Simulation summary

* hydroxylated wurtzite ZnO(0001) surface with 5.6 OH per nm² in bridge sites, surface Zn atom (bonded to 4 O; 1.3 Å below the adsorbate-free surface's top heavy atom) beside intact adsorbed HCOOH, surface coverage 0.92 nm⁻²: r2SCAN ΔSCF on r2SCAN+rVV10 geometries (remark: the slab has an unscreened polarization field; at best metastable, as a reacted form is lower; a bond of the surface opens) final-state (screening) part of the Zn 2p3/2 shift (relative to the substrate's own line) 0.22 eV